DFT results

According to PBE0-D3(BJ)/SMD//B3LYP-D4, Si–N bond cleavage by H2O, aided by H2PO4⁻(aq), in the Si(NHSiH3)2(OH)-NHSiH3 cluster model of silicon nitride (with 3 extra explicit water molecules and 1 M etchant, via an associative route) (remark: this method missed its lab check; ωB97M-V's Si-N barriers are far below those from measured etch rates) has a Gibbs energy barrier at 25 °C (largest rise from the reactants or any minimum reached first) of 75.9 kJ/mol and a log10 of the Eyring rate per bond in s⁻¹ (25 °C, 1 mol/L of etchant) of -0.5.